Calculated properties

GGA-PBEsol predicts that Ba2AuIn3 [#8] ((001)-plane biaxial strain: +3%) has a lowest zone-center optical phonon frequency (negative if imaginary) of 43.14 cm-1. GGA-PBEsol gives RuW2AlN4 [#156] a lowest zone-center optical phonon frequency (negative if imaginary) of 55.81 cm-1. PET-OMat-S (machine-learned potential) predicts that L12 Pt3Ag [Pm-3m] (+1.6% uniaxial strain along [001]) has a lowest zone-center optical phonon frequency (negative if imaginary) of 107.2 cm-1. GGA-PBEsol predicts that Cu2CdSiSSe3 [#8] (uniaxial strain ε = +1.6% along [100]) has a lowest zone-center optical phonon frequency (negative if imaginary) of 45.65 cm-1. GGA-PBEsol gives SrCa5P3At3 [#8] (under 6 GPa) a lowest zone-center optical phonon frequency (negative if imaginary) of 60.70 cm-1, an average high-frequency dielectric constant of 7.327 and a long-wavelength index of refraction (isotropic average) of 2.707. GGA-PBEsol gives Ga6As5Sb [#25] a lowest zone-center optical phonon frequency (negative if imaginary) of 49.00 cm-1, an average κL at 300 K of 20.39 W/(m·K) and an isotopically pure lattice thermal conductivity κ_pure at 300 K, averaged over x, y and z of 20.69 W/(m·K). GGA-PBEsol gives Ti2BN [Cmcm] a lowest zone-center optical phonon frequency (negative if imaginary) of 176.7 cm-1. PET-OMat-S (machine-learned potential) predicts that MnCrB2 [#38] (with the lattice vectors of WCrB2) has a lowest zone-center optical phonon frequency (negative if imaginary) of 202.8 cm-1. PET-MAD-S 1.6 (machine-learned potential) predicts that WMoGeSi3 [#38] has a lowest zone-center optical phonon frequency (negative if imaginary) of 164.9 cm-1. GGA-PBEsol gives ScRuGa [P-62m] a lowest zone-center optical phonon frequency (negative if imaginary) of 98.77 cm-1. GGA-PBEsol gives Pb4SnTe5 [I4/mmm] a lowest zone-center optical phonon frequency (negative if imaginary) of 14.35 cm-1. r²SCAN gives YRuAl2 [#63] a lowest zone-center optical phonon frequency (negative if imaginary) of 85.83 cm-1. SevenNet-0 (machine-learned potential) predicts that Co2WSi6 [#21] has a lowest zone-center optical phonon frequency (negative if imaginary) of -116.7 cm-1. optB88-vdW gives TaTe4 [#124] (uniaxial strain ε = -0.8% along [001]) a lowest zone-center optical phonon frequency (negative if imaginary) of 54.45 cm-1. LDA gives Sc3AlSi2 [#71] ([100]–[010] shear strain: +3.38%) a lowest zone-center optical phonon frequency (negative if imaginary) of 148.8 cm-1. rVV10 gives NbTiSSe3 [#156] a lowest zone-center optical phonon frequency (negative if imaginary) of 20.73 cm-1.